## tetragonal SrAgO2 [P4/mmm, no. 123]
r2SCAN results
average interband ε2 from 800 to 2500 nm: 0.1
mean absorption cross section per unit volume of a small sphere in water at wavelengths from 700 to 1350 nm: 8.9 μm² per μm³
mean absorption cross section per unit volume of a small sphere in water at wavelengths from 400 to 700 nm: 32.5 μm² per μm³

## KBaTa2O6 [Fm-3m]
r2SCAN results
average interband ε2 from 800 to 2500 nm: 0.1
mean absorption cross section per unit volume of a small sphere in water at wavelengths from 700 to 1350 nm: 45.8 μm² per μm³
mean absorption cross section per unit volume of a small sphere in water at wavelengths from 400 to 700 nm: 1.7 μm² per μm³

## cubic Ca3GaN [Pm-3m, no. 221]
r2SCAN results
average interband ε2 from 800 to 2500 nm: 8.7
mean absorption cross section per unit volume of a small sphere in water at wavelengths from 700 to 1350 nm: 19.7 μm² per μm³
mean absorption cross section per unit volume of a small sphere in water at wavelengths from 400 to 700 nm: 18.7 μm² per μm³

## hexagonal Mg2RuGe [P6_3/mmc, no. 194]
r2SCAN results
average interband ε2 from 800 to 2500 nm: 17.7
mean absorption cross section per unit volume of a small sphere in water at wavelengths from 700 to 1350 nm: 7.0 μm² per μm³
mean absorption cross section per unit volume of a small sphere in water at wavelengths from 400 to 700 nm: 21.8 μm² per μm³

## CuZrS2 [P3m1]
r2SCAN results
average interband ε2 from 800 to 2500 nm: 3.6
mean absorption cross section per unit volume of a small sphere in water at wavelengths from 700 to 1350 nm: 10.7 μm² per μm³
mean absorption cross section per unit volume of a small sphere in water at wavelengths from 400 to 700 nm: 11.9 μm² per μm³

## tetragonal Ti2TaMo2S2 [I4/mmm, no. 139]
r2SCAN results
average interband ε2 from 800 to 2500 nm: 22.5
mean absorption cross section per unit volume of a small sphere in water at wavelengths from 700 to 1350 nm: 5.5 μm² per μm³
mean absorption cross section per unit volume of a small sphere in water at wavelengths from 400 to 700 nm: 13.4 μm² per μm³